First-principles data

PBEsol ΔSCF on HSE06 geometries predicts that a Zn atom (bonded to 4 O at 1.94 to 2.05 Å; 0.1 Å into the amorphous InGaZnO4 from the interface) in a stack of amorphous SiO2 on amorphous InGaZnO4 (remark: atoms' shifts narrowly missed their lab check; one small model of the interface) has a Zn 2p chemical shift from the average binding energy in the bulk-like region of the amorphous InGaZnO₄ of 0.30 eV, a Zn 2p XPS shift (initial-state part, referenced to the average peak position inside the amorphous InGaZnO₄ film) of 0.08 eV and a ΔBE(Zn 2p) from final-state screening (vs. a-InGaZnO₄ interior average) of 0.22 eV. B2GP-PLYP-D3(BJ)//ωB97X-D3(BJ) predicts that the reaction In(NCO)₂(g) + e⁻ → In(NCO)⁺(g) + NCO(g) + 2e⁻ (remark: not checked against measurements) has a minimum energy thermochemically required for the reaction at 0 K of 11.17 eV. r2SCAN with semicore states predicts that an O atom (bonded to 2 Ga and 1 Zn at 1.82 to 2.05 Å) in amorphous GaZnO_x (Ga/Zn = 1/2) (defect-free, melt-quenched sample 2) (remark: such values missed their lab check; a learned potential made the glass; the sign means little, as η is near 1) has a C_Q(¹⁷O) of 5.08 MHz. r2SCAN-D4 on a saddle from the learned potential OrbMol-v2 gives the oxo-transfer reaction WO₃ + CO → WO₂ + CO₂ in the gas phase (remark: not checked against measurements; DFT didn't confirm this saddle) a TS electronic energy relative to the isolated reactants (singlet surface, step 2 of 2) of -6.9 kJ/mol. HSE06 on r2SCAN geometries gives an O atom (bonded to 4 Zn; 3.78 Å from the defect) at interstitial H (charge -1; as a hydroxyl; nearest metals Zn at 2.2 Å, In at 2.4 Å, Zn at 2.5 Å, In at 2.6 Å and Zn at 2.6 Å) in amorphous InZnO_x (In/Zn = 1/3) (remark: such values missed their lab check; a learned potential made the glass; it may ionize in a larger cell; metals trap two of the electrons, and in HSE06 such forms are almost never as stable as charge +1; includes a lasting rearrangement of the glass) a C_Q(¹⁷O) of -2.28 MHz. r2SCAN+rVV10 predicts that the reaction CH3* + H* → CH4(g) (recombinative desorption) at two neighbouring top atoms (Ge-CH3 and Ge-H) on Si(111) surface with all other surface sites capped by H (surface supercell of 1.15 nm²) has a d(C–H) at the TS (bond formed) of 1.42 Å, a d(Ge–C) at the TS (bond cleaved) of 2.23 Å, a d(Ge–H) at the TS (bond cleaved) of 1.92 Å and a lower bound on the imaginary frequency of the transition state of 1283 cm^-1. LAK + Boltzmann transport with a constant relaxation time gives intermetallic HfAg (P4/nmm) (r²SCAN geometry) (remark: the same calculation in r2SCAN missed its lab check on Hall coefficients for a constant mean free path; a component's sign depends on the scattering that is assumed) an ordinary RH (B ∥ a, B → 0, 295 K) of -0.879 ×10⁻¹⁰ m³/C, an ordinary part of the weak-field Hall coefficient at 295 K for H//c (RH < 0 if electron-like) of 1.68 ×10⁻¹⁰ m³/C and a directional mean of the ordinary Hall coefficient for ωcτ ≪ 1 at 295 K (RH < 0 for electrons) of -0.026 ×10⁻¹⁰ m³/C. r2SCAN-D4//ωB97X-D3(BJ) gives the gas-phase dissociative ionization e⁻ + 4-MeOC6H4NH2 → C7H8NO⁺ (SMILES COc1ccc([NH])cc1) + H + 2 e⁻ (parent molecule: 4-methoxyaniline) a minimum energy thermochemically required for the reaction at 0 K of 10.71 eV. r2SCAN+rVV10 predicts that one Mo atom on a substrate-free 1T-PtS₂ single layer with an isolated S vacancy in the upper atomic plane of S (at the preferred binding site) (remark: a lower state that displaces an atom of the sheet isn't counted) has a height relative to the layer mid-plane (negative below) of 0.36 Å, a net atomic charge of Mo from Bader analysis of 1.35 e, a μ_Mo (Hirshfeld) of 1.62 Bohr magnetons, a net spin magnetization of 2 Bohr magnetons, a d_min(Mo–S) of 2.40 Å and a d_min(Mo–Pt) of 2.45 Å. r2SCAN+rVV10 gives the etch step (*Si)3SiCl + Cl2(g) → (*Si)2SiCl2 + *SiCl (Cl2 breaking the Si-Si back bond) on Si(111) covered by 1 ML Cl (one per top Si atom) (cell area 1.15 nm²) (remark: not checked against measurements) an E_ads before reaction (negative = bound) of -0.17 eV. rev-vdW-DF2 with HSE06 band edges gives interstitial Co in 2H-MoS2 (P63/mmc) (with the pure elements as reservoirs) (remark: a lower state may be missing; not checked against measurements) a formation energy with the Fermi level at midgap of 1.06 eV and a favoured charge state with the Fermi energy at the middle of the band gap of -1 e. ωB97M-V//ωB97X-D3(BJ) predicts that the gas-phase reaction Mo(O)H₂⁺ → MoH₂⁺ (rearranged) + O (remark: not checked against measurements) has a fragmentation energy at 0 K of 5.01 eV.